{"compound": "GaAl5As6", "space_group": "Pmm2", "system": "+2.4% biaxial strain in the (001) plane", "method": "PBEsol", "wavenumber of the lowest-lying optical phonon at the Brillouin zone centre (negative if imaginary) [cm^-1]": 63.46}
{"compound": "Ba2PbTeO6", "space_group": "C2/m", "method": "SevenNet-0 (machine-learned potential)", "wavenumber of the lowest-lying optical phonon at the Brillouin zone centre (negative if imaginary) [cm^-1]": 61.68}
{"compound": "Ag2CdSTe", "space_group": "P3m1", "method": "BEEF-vdW", "wavenumber of the lowest-lying optical phonon at the Brillouin zone centre (negative if imaginary) [cm^-1]": 32.54}
{"compound": "Fe5PtPd3Ni", "space_group": "P4mm", "method": "EAM (force field)", "wavenumber of the lowest-lying optical phonon at the Brillouin zone centre (negative if imaginary) [cm^-1]": 49.32}
{"compound": "CsZnCoH6", "space_group": "P312", "method": "LDA", "wavenumber of the lowest-lying optical phonon at the Brillouin zone centre (negative if imaginary) [cm^-1]": 51.94}
{"compound": "Ba2CdWO6", "space_group": "Fm-3m", "system": "on the lattice of Ba2MnWO6", "method": "r²SCAN", "wavenumber of the lowest-lying optical phonon at the Brillouin zone centre (negative if imaginary) [cm^-1]": -98.56}
{"compound": "Pb2P2O7 (lead diphosphate)", "space_group": "C2/m", "method": "PBEsol", "wavenumber of the lowest-lying optical phonon at the Brillouin zone centre (negative if imaginary) [cm^-1]": 31.10, "optical absorption threshold at 10 per micron [eV]": 4.176, "reflectance R at λ = 589 nm [%]": 11.95, "refractive index n (λ = 589 nm)": 2.057, "optical extinction coefficient at a wavelength of 589 nm": 0.000, "refractive index n (λ = 193 nm)": 2.091}
{"compound": "HfFe4Cu", "space_group": "F-43m", "method": "PBEsol", "wavenumber of the lowest-lying optical phonon at the Brillouin zone centre (negative if imaginary) [cm^-1]": 146.0}
{"compound": "carbon dioxide-III", "space_group": "Cmce", "system": "at 6 GPa", "method": "HSE06+D3", "wavenumber of the lowest-lying optical phonon at the Brillouin zone centre (negative if imaginary) [cm^-1]": 99.91}
{"compound": "HfTa2Zn3", "space_group": "P4/mmm", "method": "PET-OMat-S (machine-learned potential)", "wavenumber of the lowest-lying optical phonon at the Brillouin zone centre (negative if imaginary) [cm^-1]": 81.03}
{"compound": "C14H4S12", "space_group": "P-1", "method": "rVV10", "wavenumber of the lowest-lying optical phonon at the Brillouin zone centre (negative if imaginary) [cm^-1]": 43.75}
{"compound": "Ni4B", "space_group": "R-3m", "method": "SevenNet-0 (machine-learned potential)", "wavenumber of the lowest-lying optical phonon at the Brillouin zone centre (negative if imaginary) [cm^-1]": 86.45}
{"compound": "ScCoNiGe2", "space_group": "I-4m2", "method": "SevenNet-0 (machine-learned potential)", "wavenumber of the lowest-lying optical phonon at the Brillouin zone centre (negative if imaginary) [cm^-1]": 92.77}
{"compound": "Mg2Al2S3Te2", "space_group": "P-3m1", "method": "BEEF-vdW", "wavenumber of the lowest-lying optical phonon at the Brillouin zone centre (negative if imaginary) [cm^-1]": 27.89}
{"compound": "LaTlS2", "space_group": "R-3m", "method": "r²SCAN", "wavenumber of the lowest-lying optical phonon at the Brillouin zone centre (negative if imaginary) [cm^-1]": 38.00}
{"compound": "NpFe2Si2", "space_group": "I4/mmm", "method": "PBEsol", "wavenumber of the lowest-lying optical phonon at the Brillouin zone centre (negative if imaginary) [cm^-1]": 100.0}
{"compound": "Ta2TiCo9", "space_group": "R3m", "method": "EAM (force field)", "wavenumber of the lowest-lying optical phonon at the Brillouin zone centre (negative if imaginary) [cm^-1]": 95.11}
{"compound": "CoAu3", "space_group": "I4/mmm", "method": "EAM (force field)", "remark": "not the ground state", "wavenumber of the lowest-lying optical phonon at the Brillouin zone centre (negative if imaginary) [cm^-1]": 84.85}
{"compound": "La2Ni4GaAl3", "space_group": "P-4m2", "method": "PET-OMat-S (machine-learned potential)", "wavenumber of the lowest-lying optical phonon at the Brillouin zone centre (negative if imaginary) [cm^-1]": 15.39}
{"compound": "BaPd2Te4", "space_group": "P21/m", "method": "MACE-MPA-0 (machine-learned potential)", "wavenumber of the lowest-lying optical phonon at the Brillouin zone centre (negative if imaginary) [cm^-1]": 27.12}
{"compound": "CsGaCl3", "space_group": "Pm-3m", "method": "MACE-MPA-0 (machine-learned potential)", "wavenumber of the lowest-lying optical phonon at the Brillouin zone centre (negative if imaginary) [cm^-1]": -94.08}
{"compound": "K2BaTa2O7", "space_group": "I4/mmm", "method": "PBEsol", "wavenumber of the lowest-lying optical phonon at the Brillouin zone centre (negative if imaginary) [cm^-1]": 68.72, "average ε∞": 4.286, "long-wavelength refractive index n∞ averaged over polarisation directions": 2.070, "extraordinary minus ordinary refractive index": -0.162}
{"compound": "Fe3CoPdNi", "space_group": "P3m1", "method": "PET-OMat-S (machine-learned potential)", "wavenumber of the lowest-lying optical phonon at the Brillouin zone centre (negative if imaginary) [cm^-1]": 117.1}
{"compound": "Hf2Cu2AlSiAs2", "space_group": "P-4m2", "method": "HSE06", "wavenumber of the lowest-lying optical phonon at the Brillouin zone centre (negative if imaginary) [cm^-1]": 79.74}